{"formula": "CaSnTe2", "sg": "C2/m", "xc": "LDA", "mean atomic volume [Å^3/atom]": 30.6}
{"formula": "RbSrCaO6I", "sg": "R3", "xc": "HSE06+BSE", "binding energy Eb of the lowest-energy direct exciton [eV]": 1.762, "BSE refractive index at 589 nm": 1.863}
{"formula": "C2FNO", "sg": "P-1", "xc": "r2SCAN+D3(BJ)", "lowest optical phonon frequency at Γ (imaginary shown as negative) [cm⁻¹]": 49.94}
{"formula": "TaRu3Si2", "sg": "P4/mmm", "xc": "PET-OMat-S (machine-learned potential)", "elastic modulus C44 [GPa]": 75.58, "Hill-averaged Poisson ratio": 0.332, "longitudinal wave velocity of the polycrystalline aggregate [km/s]": 5.767, "S-wave velocity of the polycrystalline material [km/s]": 2.893, "Debye temperature (elastic) [K]": 403.8}
{"formula": "Hf3ZrS2Se4Te2", "sg": "Cm", "xc": "rVV10", "isotropic shear modulus μ (Hill approximation) [GPa]": 19.87, "Hill Young's modulus EH [GPa]": 49.06, "highest phonon frequency at q = 0 for the cell used in the calculation [cm⁻¹]": 276.5, "enthalpy of mixing ΔH_mix from the Pm end members Zr2SSe2Te and Hf2SSe2Te [meV/atom]": 1.110, "Hill-averaged Poisson ratio": 0.235}
{"formula": "LuGaO3", "sg": "R-3c", "xc": "HISS", "lowest optical phonon frequency at Γ (imaginary shown as negative) [cm⁻¹]": -142.7}
{"formula": "SbAlSe3", "sg": "R3m", "xc": "HSE06+D3", "calculated smallest valence-to-conduction band gap at the same k-point [eV]": 1.075}
{"formula": "Ta4FeCo", "sg": "I422", "xc": "EAM (force field)", "elastic modulus C44 [GPa]": 52.34, "Hill-averaged Poisson ratio": 0.356, "longitudinal wave velocity of the polycrystalline aggregate [km/s]": 3.882, "S-wave velocity of the polycrystalline material [km/s]": 1.834, "Debye temperature (elastic) [K]": 245.3}
{"formula": "Pt3STe5", "sg": "R3", "xc": "SCAN+rVV10", "calculated band-gap energy [eV]": 0.00}
{"formula": "ordered Hf0.5Ti0.5N", "sg": "P-3m1", "xc": "r2SCAN", "electronic density of states near the Fermi level (within about 0.2 eV) [states/eV per atom]": 0.320}
{"formula": "Ce2N2Se", "sg": "P-3m1", "xc": "WC", "calculated smallest valence-to-conduction band gap at the same k-point [eV]": 0.968}
{"formula": "Nb5Ga", "sg": "Cmmm", "xc": "PBEsol", "E_form [eV per atom]": -0.14}